Simulation summary

## hafnium metal (Hf) (No. 194), bound vacancy–hydrogen pair, H next to 3 Hf
RPBE on rescaled r²SCAN geometries results
binding energy of interstitial H to the vacancy (positive if they attract, without zero-point energy): 0.43 eV
binding energy of interstitial H to the vacancy (positive if they attract, with zero-point energy from r2SCAN): 0.46 eV

## niobium(III) nitride (NbN) (No. 187), hydrogen trapped by the nitrogen vacancy, H next to 6 Nb and 2 N
r²SCAN results
remark: not checked against measurements
binding energy of interstitial H to the vacancy (positive if they attract, without zero-point energy): 0.47 eV
binding energy of interstitial H to the vacancy (positive if they attract, with zero-point energy): 0.63 eV

## RuTi (No. 221), hydrogen trapped by the titanium vacancy, H next to 2 Ru and 2 Ti
PBEsol on rescaled r²SCAN geometries results
remark: not checked against measurements; it has a very soft mode at the vacancy, so its vibrations are rough
binding energy of interstitial H to the vacancy (positive if they attract, with zero-point energy from r2SCAN): 1.00 eV

## Ir (Fm-3m), H trapped at a vacancy, H next to 3 Ir
r²SCAN+rVV10 on rescaled r²SCAN geometries results
binding energy of interstitial H to the vacancy (positive if they attract, without zero-point energy): 1.01 eV
binding energy of interstitial H to the vacancy (positive if they attract, with zero-point energy from r2SCAN): 0.92 eV

## zirconium(III) nitride (ZrN) (No. 225), hydrogen trapped by the nitrogen vacancy, H next to 6 Zr
RPBE on rescaled r²SCAN geometries results
remark: not checked against measurements
binding energy of interstitial H to the vacancy (positive if they attract, without zero-point energy): 1.82 eV
binding energy of interstitial H to the vacancy (positive if they attract, with zero-point energy from r2SCAN): 1.93 eV

## TiAlN₂ (No. 141), hydrogen trapped by the titanium vacancy, H next to 1 N, one Al atom moved from its own site to a site of Ti
r²SCAN results
remark: not checked against measurements; the lone vacancy reconstructs, with one Al atom moved from its own site to a site of Ti
binding energy of interstitial H to the vacancy (positive if they attract, without zero-point energy): 2.10 eV
binding energy of interstitial H to the vacancy (positive if they attract, with zero-point energy): 2.07 eV

## Ni2Si (Pnma), H trapped at a vacancy of Ni, the lowest of the inequivalent Ni sites, H next to 2 Ni and 1 Si
r²SCAN+rVV10 on rescaled r²SCAN geometries results
remark: not checked against measurements; includes the vacancy's move to another kind of site
binding energy of interstitial H to the vacancy (positive if they attract, without zero-point energy): 0.37 eV
binding energy of interstitial H to the vacancy (positive if they attract, with zero-point energy from r2SCAN): 0.34 eV

## tungsten mononitride (WN) (No. 221), hydrogen trapped by the nitrogen vacancy, H next to 4 W
PBEsol on rescaled r²SCAN geometries results
remark: not checked against measurements
binding energy of interstitial H to the vacancy (positive if they attract, without zero-point energy): 0.94 eV
binding energy of interstitial H to the vacancy (positive if they attract, with zero-point energy from r2SCAN): 0.91 eV

## rhodium aluminide (RhAl) (No. 221), hydrogen trapped by the rhodium vacancy, H next to 1 Rh and 4 Al
r²SCAN+rVV10 on rescaled r²SCAN geometries results
remark: not checked against measurements
binding energy of interstitial H to the vacancy (positive if they attract, without zero-point energy): 0.89 eV
binding energy of interstitial H to the vacancy (positive if they attract, with zero-point energy from r2SCAN): 0.87 eV

## dipalladium silicide (Pd₂Si) (No. 189), hydrogen trapped by the palladium vacancy, the lowest of the inequivalent Pd sites, H next to 2 Pd
PBEsol on rescaled r²SCAN geometries results
remark: not checked against measurements
binding energy of interstitial H to the vacancy (positive if they attract, without zero-point energy): 0.36 eV
binding energy of interstitial H to the vacancy (positive if they attract, with zero-point energy from r2SCAN): 0.34 eV

## Mo3Si (Pm-3n), H trapped at a vacancy of Si, H next to 3 Mo
r²SCAN+rVV10 on rescaled r²SCAN geometries results
remark: not checked against measurements
binding energy of interstitial H to the vacancy (positive if they attract, without zero-point energy): 1.39 eV
binding energy of interstitial H to the vacancy (positive if they attract, with zero-point energy from r2SCAN): 1.50 eV

## tantalum(III) nitride (TaN) (No. 189), hydrogen trapped by the tantalum vacancy, the lowest of the inequivalent Ta sites, H next to 3 Ta and 6 N
r²SCAN+rVV10 on rescaled r²SCAN geometries results
remark: not checked against measurements
binding energy of interstitial H to the vacancy (positive if they attract, without zero-point energy): 1.31 eV
binding energy of interstitial H to the vacancy (positive if they attract, with zero-point energy from r2SCAN): 1.31 eV

## Re (P63/mmc), H trapped at a vacancy, H next to 3 Re
r²SCAN results
binding energy of interstitial H to the vacancy (positive if they attract, without zero-point energy): 0.41 eV
binding energy of interstitial H to the vacancy (positive if they attract, with zero-point energy): 0.38 eV

## Ta₂AlC (No. 194), hydrogen trapped by the carbon vacancy, H next to 6 Ta
r²SCAN+rVV10 on rescaled r²SCAN geometries results
remark: not checked against measurements
binding energy of interstitial H to the vacancy (positive if they attract, without zero-point energy): 0.95 eV
binding energy of interstitial H to the vacancy (positive if they attract, with zero-point energy from r2SCAN): 0.97 eV

## iridium monosilicide (IrSi) (No. 62), hydrogen trapped by the iridium vacancy, H next to 1 Ir and 1 Si
PBEsol on rescaled r²SCAN geometries results
remark: not checked against measurements
binding energy of interstitial H to the vacancy (positive if they attract, without zero-point energy): 0.58 eV
binding energy of interstitial H to the vacancy (positive if they attract, with zero-point energy from r2SCAN): 0.49 eV

## titanium trialuminide (TiAl₃) (No. 139), hydrogen trapped by the titanium vacancy, H next to 1 Ti and 3 Al
RPBE on rescaled r²SCAN geometries results
remark: not checked against measurements; a site further from the vacancy may bind it more
binding energy of interstitial H to the vacancy (positive if they attract, without zero-point energy): -0.07 eV
binding energy of interstitial H to the vacancy (positive if they attract, with zero-point energy from r2SCAN): -0.06 eV

## trinickel silicide (Ni₃Si) (No. 221), hydrogen trapped by the nickel vacancy, H next to 5 Ni
RPBE on rescaled r²SCAN geometries results
remark: not checked against measurements
binding energy of interstitial H to the vacancy (positive if they attract, without zero-point energy): 0.40 eV
binding energy of interstitial H to the vacancy (positive if they attract, with zero-point energy from r2SCAN): 0.41 eV

## vanadium aluminium carbide (V₂AlC) (No. 194), hydrogen trapped by the aluminum vacancy, H next to 3 V
PBEsol on rescaled r²SCAN geometries results
remark: not checked against measurements
binding energy of interstitial H to the vacancy (positive if they attract, without zero-point energy): 1.02 eV
binding energy of interstitial H to the vacancy (positive if they attract, with zero-point energy from r2SCAN): 0.99 eV

## zirconium disilicide (ZrSi₂) (No. 63), hydrogen trapped by the zirconium vacancy, H next to 1 Si and 1 Zr
r²SCAN results
remark: not checked against measurements; it has a very soft mode at the vacancy, so its vibrations are rough
binding energy of interstitial H to the vacancy (positive if they attract, with zero-point energy): 0.51 eV

## titanium monoaluminide (TiAl) (No. 123), hydrogen trapped by the aluminum vacancy, H next to 4 Ti
r²SCAN results
remark: not checked against measurements; run without spin, though r2SCAN would give the crystal moments
binding energy of interstitial H to the vacancy (positive if they attract, without zero-point energy): 0.68 eV
binding energy of interstitial H to the vacancy (positive if they attract, with zero-point energy): 0.67 eV

## Zr (P63/mmc), H trapped at a vacancy, H next to 3 Zr
RPBE on rescaled r²SCAN geometries results
binding energy of interstitial H to the vacancy (positive if they attract, without zero-point energy): 0.25 eV
binding energy of interstitial H to the vacancy (positive if they attract, with zero-point energy from r2SCAN): 0.29 eV

## dititanium nitride (Ti₂N) (No. 136), hydrogen trapped by the nitrogen vacancy, H next to 6 Ti
r²SCAN+rVV10 on rescaled r²SCAN geometries results
remark: not checked against measurements
binding energy of interstitial H to the vacancy (positive if they attract, without zero-point energy): 0.38 eV
binding energy of interstitial H to the vacancy (positive if they attract, with zero-point energy from r2SCAN): 0.41 eV

## zirconium(IV) carbide (ZrC) (No. 225), hydrogen trapped by the carbon vacancy, H next to 6 Zr
r²SCAN results
remark: not checked against measurements
binding energy of interstitial H to the vacancy (positive if they attract, without zero-point energy): 1.69 eV
binding energy of interstitial H to the vacancy (positive if they attract, with zero-point energy): 1.85 eV

## Ta2N (P-31m), H trapped at a vacancy of Ta, H next to 3 Ta and 1 N
r²SCAN results
remark: not checked against measurements
binding energy of interstitial H to the vacancy (positive if they attract, without zero-point energy): 0.73 eV
binding energy of interstitial H to the vacancy (positive if they attract, with zero-point energy): 0.65 eV